According to r²SCAN+rVV10, a surface O atom (bonded to 2 W; 1.8 Å below the surface's top heavy atom; one of 8 alike) of bare monoclinic WO3(001) has a shortest O–W bond length of 1.87 Å and a maximum O–W bond length of 1.94 Å.